Calculated properties

r2SCAN meta-GGA predicts that tetragonal Ti2RhZn (P4/mmm) has a resistivity × MFP, worst axis of 14.5 ×10⁻¹⁶ Ω m².